Calculated properties

compound, case, theory, remark, forward activation barrier from the adsorbed reactant [eV]
reaction Ni(tmeda)Cl* → NiCl* + tmeda* on Si-terminated NiSi2(111), tmeda: tetramethylethylenediamine, r2SCAN+rVV10//rev-vdW-DF2, "the same calculation in rev-vdW-DF2 missed its lab check; the barrier may be far too high, as the path may not begin at the reactant's lowest pose", 0.72
reaction AlH(MeCp)* → Al(MeCp)* + H* on Al/Sc-terminated Al3Sc(111), -, r2SCAN+rVV10//rev-vdW-DF2, the same calculation in rev-vdW-DF2 missed its lab check, 0.25
the reaction COOH* → CO2* + H* on Si-terminated tetragonal WSi2(112), -, rev-vdW-DF2, this method missed its lab check, 0.16
elementary step MoO(NH₃)Cl₄* → MoO(NH₂)Cl₄* + H* on β-Mo₂N(001) (Mo/N termination), -, RPBE//rev-vdW-DF2, a much lower path may exist, 2.74